Simulation summary

[PBEsol] TaWNb2Si4P4 [I4mm, tetragonal]: density of states within about 0.4 eV of the Fermi energy = 0.239 states/eV per atom, Voigt–Reuss–Hill shear modulus = 123.1 GPa, VRH-averaged elastic modulus E = 304.5 GPa, elastic stiffness constant C11 = 391.6 GPa, elastic stiffness constant C12 = 61.85 GPa, elastic stiffness constant C13 = 103.4 GPa
[PBEsol+SOC] TaSn2S2Se4 [Cm]: density of states within about 0.2 eV of the Fermi energy = 0.215 states/eV per atom
[r2SCAN] Ni2AuBi [F-43m, cubic]: D_calc = 13.18 g/cm3, mean nearest-neighbour distance = 2.777 Å, unit-cell parameter a = 6.414 Å, mean bond length between the Bi site and its 8 nearest neighbours = 2.777 Å
[r2SCAN] MgTaCo6 [P4/mmm]: density of states within about 0.2 eV of the Fermi energy = 0.487 states/eV per atom, spin polarisation of the electronic states near the Fermi level = -76.83 %, Voigt–Reuss–Hill shear modulus = 76.86 GPa, VRH-averaged elastic modulus E = 201.9 GPa, elastic stiffness constant C11 = 224.4 GPa, elastic stiffness constant C12 = 182.2 GPa
[rVV10] C5H5ClIN [P21/m], -2.25% uniaxial strain along [001], other dimensions held (remark: doubtful): hole effective mass (harmonic mean over directions) = 2.704 m0
[evGW@r²SCAN] LiCuBi2Se4 [P2/m]: computed E_gap = 0.21 eV
[Stillinger-Weber (force field)] CdZnS2 [P-4m2], -0.8% biaxial strain in the (110) plane: strain energy = 0.976 meV atom⁻¹, average in-plane stress (σxx + σyy)/2 (tensile > 0) = -0.901 GPa
[PBEsol] Al5P2As3 [I-4m2]: static k value = 11.2